LaEu3Rh2Si6 [P6/mmm] by r2SCAN -> magnetic moment 0.0 μB/atom
half-Heusler LiAlSn [F-43m, #216] by PBE -> magnetic moment 0.0 μB/atom